First-principles data

| crystal | space group | system | theory | remark | thermopower at 300 K for a doping level of 1e+18 cm⁻³ [μV K⁻¹] | thermopower at 300 K for a doping level of 1e+19 cm⁻³ [μV K⁻¹] | thermopower at 300 K for a doping level of 1e+20 cm⁻³ [μV K⁻¹] | thermopower at 300 K for a doping level of 1e+21 cm⁻³ [μV K⁻¹] |
|---|---|---|---|---|---|---|---|---|
| ScIn(BO3)2 | R-3 | electrons | r²SCAN + spin-orbit coupling | - | -459 | -267 | -129 | -96 |
| Ba2PdTiO6 | Fm-3m, No. 225 | free carriers (electrons) | r²SCAN + spin-orbit coupling | The undoped crystal's own electrons and holes change the coefficient by 10 μV/K or more up to 10¹⁸ per cm³ at 600 K and up to 10¹⁹ at 900 K, and the second set's often at heavier doping and lower temperature too. Those values hang on the gap, and on giving electrons and holes the same relaxation time. r2SCAN usually makes a gap too narrow. HSE06 gives these bands a gap of 2.05 eV | -617 | -419 | -221 | -48 |
| BaCa2Sb2 | P-3m1, No. 164 | holes | HSE06 + spin-orbit coupling | - | 470 | 277 | 125 | 68 |
| LuIrSi | Pnma, No. 62 | holes | HSE06 + spin-orbit coupling | - | -8 | -8 | -8 | 0 |